gaseous Si(OH)2(OMe)⁺, singlet, cation of: dihydroxo(methoxo)silicon / ωB97X-D3(BJ) / net atomic charge of silicon in the Hirshfeld scheme: 0.89 e / Hirshfeld charge per hydroxo ligand: 0.02 e / Hirshfeld charge on the methoxy ligand: 0.07 e
gaseous Si(OH), name: hydroxosilicon / ωB97X-D3(BJ) / net atomic charge of silicon in the Hirshfeld scheme: 0.13 e / q_Hirshfeld(OH): -0.13 e / unpaired spin population on silicon from Hirshfeld analysis: 0.91 / Hirshfeld Nα − Nβ for the hydroxo ligand: 0.09
gaseous SiH(OH)⁻, doublet, anion of: hydrido(hydroxo)silicon / ωB97X-D3(BJ) / net atomic charge of silicon in the Hirshfeld scheme: -0.53 e / Hirshfeld charge of the lone H atom attached to the central Si atom: -0.18 e / q_Hirshfeld(OH): -0.29 e / unpaired spin population on silicon from Hirshfeld analysis: 0.87 / Hirshfeld spin population ρ_spin of the single-atom H substituent on the central Si: 0.04 / Hirshfeld Nα − Nβ for the hydroxo ligand: 0.09
gaseous SiFI2⁺, singlet, cation of: fluorodiiodosilyl radical / ωB97X-D3(BJ) / net atomic charge of silicon in the Hirshfeld scheme: 0.54 e / net atomic charge of fluorine in the Hirshfeld scheme: -0.11 e / Hirshfeld charge per I atom: 0.29 e